Computed values

formula, symmetry, case, method, result
rhombohedral PdTe, "R3m, no. 160", "neutral vacant Pd site, 30-atom cell", r²SCAN, density of states within about 0.4 eV of the Fermi level 0.451 states/eV per atom
monoclinic LaSbO₄, "C2/c, no. 15", -, SevenNet-0 (machine-learned potential), bulk modulus 120 GPa
orthorhombic Pd₄Cd₄Ag, "Imm2, no. 44", -, MACE-MPA-0 (machine-learned potential), bulk modulus 92 GPa
tetragonal ZrTiN₂, "I4₁/amd, no. 141", -, GGA-PBEsol, volume 10.6 Å³/atom